## a-InGaZnO₄ model prepared by cooling at 3 K/ps, Ga atom (bonded to 4 O at 1.80 to 1.89 Å), melt-quench model no. 2, without defects
LAK on r²SCAN geometries results
remark: such values missed their lab check; a learned potential made the glass
⁷¹Ga C_Q: 19.1 MHz

## amorphous multicomponent oxide with In, Ga and Zn cations in a mole ratio of 1:3:2, Ga atom (bonded to 4 O at 1.81 to 1.95 Å), melt-quench model no. 3, without defects
r²SCAN results
remark: such values missed their lab check; a learned potential made the glass
⁷¹Ga C_Q: -28.3 MHz
EFG tensor asymmetry: 0.63